Calculated properties

DFT (PBEsol) predicts that interstitial C at the asymmetric 22° grain boundary (10 -9 -1 7)/(5 -11 6 7) in hcp Ru (site ranked 2 of 101 from the most stable by a learned potential, 0.84 solute atoms per nm²) (remark: not checked against measurements; the solute changed the boundary's structure; includes a gain of the host's own) has a segregation energy from its most stable site in bulk Ru (negative if bound) of -1.85 eV.
r2SCAN+rVV10 gives a 2-atom Cu cluster on Cu(100) (lowest form found, unreacted with the surface) (remark: this method missed its lab check) a binding energy per atom against isolated adatoms (positive if bound) of 0.18 eV, an energy to detach one atom as an isolated adatom of 0.37 eV, an energy per atom relative to the bulk metal of 0.54 eV and a binding energy per atom against free atoms (positive if bound) of 3.60 eV.